Calculated properties

MACE-MPA-0 (machine-learned potential) run on AgMn3N (P-4m2), -0.5% biaxial strain in the (001) plane (remark: doubtful) finished: energy relative to the unstrained structure = 0.379 meV atom⁻¹, mean biaxial stress (tension positive) = -0.993 GPa
DFT-PBE run on Ta2ZrHf3N6 (C2) finished: computed electronic band gap = 0.00 eV
r2SCAN+rVV10 run on CdAg (Pm-3m) finished: D(E) averaged from about 0.2 eV below to about 0.2 eV above E_F = 0.238 states/eV per atom, mean Fermi velocity ⟨v_F⟩ = 16.20 10⁵ m/s
DFT-PBE run on PbCsCl2Br perovskite (P4/mmm) (remark: without LO-TO splitting) finished: highest Γ-point phonon frequency = 106 cm^-1
DFT-PBEsol run on SnHfO4 (I41/a), on the lattice of SnGeO4 (remark: without LO-TO splitting) finished: highest Γ-point phonon frequency = 808 cm^-1
DFT-PBEsol run on MgPb2Se2Te (P-3m1), +1.6% uniaxial strain along [0001] finished: energy relative to the unstrained structure = 1.142 meV atom⁻¹, uniaxial normal stress (compression negative) = 0.858 GPa
DFT-r2SCAN run on NiV4Ca5O15 (P-3m1) finished: largest local magnetic moment (spin contribution) = 1.540 μ_B
DFT-PBEsol run on NbZrHf2O8 (P-4m2) finished: density = 8.621 g cm⁻³, ⟨d_NN⟩ = 2.057 angstrom, lattice constant a = 3.556 angstrom, c-axis lattice parameter = 10.19 angstrom, mean bond length between the Nb site and its 4 nearest neighbours = 2.039 angstrom
MS2 run on Ti3ZrSi4 (Pm) finished: computed electronic band gap = 0.00 eV
DFT (LDA) run on PtGe3Se3Te (P4/mmm), -1% uniaxial strain along [110] (remark: doubtful) finished: D(E) averaged from about 0.2 eV below to about 0.2 eV above E_F = 0.255 states/eV per atom
r2SCAN+rVV10 run on PdHfSe4 (P2/m) finished: enthalpy of formation = -0.85 eV atom⁻¹
PET-OMat-S+D3(BJ) (machine-learned potential) run on hafnium titanate (HfTiO4) (P2/c) finished: volume = 10.5 Å^3/atom